First-principles data

Calculations on Cd2SnPbP4 in I-4, #82 with LAK yield a mixing energy relative to CdSnP2 and CdPbP2 in the I-42d structure of 0.899 meV atom⁻¹.